Simulation summary

Calculations on Ti₃Ir₂CoGa₂Al in Amm2, #38 with LDA yield a net moment of 0.01 μB/atom. Calculations on the Mn₄CuS₈(001) surface in F4̄3m, #216 (t_film = 9.2 Å) with r2SCAN (remark: not the ground state) yield a net moment of 1.00 μB/atom. With HSE06, we obtain for MnFe₄PtNi₄ in P4mm, #99 a net moment of 1.91 μB/atom. Calculations on the BaMnFeP₂(100) surface in I4̄m2, #119 (t_film = 7.6 Å) with BEEF-vdW yield a net moment of 0.84 μB/atom. Experiment gives BiFeO3 (perovskite) a saturation moment per atom of 0.01 μB (in a saturating field, 5 K, weak ferromagnetism of canted antiferromagnet, epitaxial film, SQUID magnetometry). Calculations on β-bismuth iron oxide with r2SCAN+rVV10 (remark: not the ground state) yield a net moment of 1.00 μB/atom. With r2SCAN+SOC, we obtain for FrRuF₆ in R3̄m, #166 a net moment of 0.37 μB/atom. With v2-sregTM, we obtain for DyAgSi in P6̄2m, #189 a net moment of 1.59 μB/atom. Calculations on the Ti₃Cr₂N₅(001) surface in Immm, #71 (t_film = 21.9 Å) with r2SCAN yield a net moment of 0.48 μB/atom. Calculations on CaRhCoP2 in I-4m2 with HSE06 yield a net moment of 0.24 μB/atom. Calculations on Ba2CoN2 in I4/mmm with r2SCAN yield a net moment of 0.59 μB/atom. With BEEF-vdW, we obtain for the TiFe₂In(110) surface in P4/mmm, #123 (t_film = 4.2 Å) (remark: doubtful) a net moment of 0.67 μB/atom. Calculations on CrFePd₃Pt₃ in Amm2, #38 with PBEsol yield a net moment of 0.89 μB/atom. Calculations on the (100) surface of PuAl4 in Imma (4.4 Å film) with r2SCAN (remark: not the ground state) yield a net moment of 1.23 μB/atom. Calculations on BaLu₂NiO₅ in Immm, #71 with HSE06 yield a net moment of 0.22 μB/atom. With HSE06, we obtain for the elemental iron(0001) surface in R3̄m, #166 (t_film = 7.7 Å) a net moment of 2.86 μB/atom. With r2SCAN+rVV10, we obtain for the Co₄Cu(100) surface in I4/m, #87 (t_film = 8.2 Å) a net moment of 1.50 μB/atom. With HSE06, we obtain for a (100) film of CaCo4As2 (about 14 Å thick (on the ordered crystal's own axes)) a net moment of 0.94 μB/atom. Calculations on the (100) surface of VSiSb in P4/nmm (8.8 Å film) with LDA yield a net moment of 0.13 μB/atom. With optB86b-vdW+SOC, we obtain for the IrCoGe₂(110) surface in Fm3̄m, #225 (t_film = 8.5 Å) a net moment of 0.10 μB/atom. Calculations on a (101)-cut slab of Pt₄AgCu₅ (~8 Å thick ({501} of the parent tetragonal lattice), outermost Cu replaced by Ni) with r2SCAN yield a net moment of 0.08 μB/atom. With r2SCAN, we obtain for the BaCaFeN₂(010) surface in C2/m, #12 (t_film = 4.9 Å) (remark: not the ground state) a net moment of 0.60 μB/atom. With PBEsol, we obtain for Ca₃Co₄Ga₂ in C2/m, #12 a net moment of 0.39 μB/atom. Calculations on the Cs₂UI₆(101̄0) surface in P3̄m1, #164 (t_film = 14.3 Å) with PBEsol yield a net moment of 0.22 μB/atom. Calculations on a (110)-cut slab of TiPt₂Al (~8 Å thick, outermost Al replaced by Ga) with HSE12s yield a net moment of 0.31 μB/atom.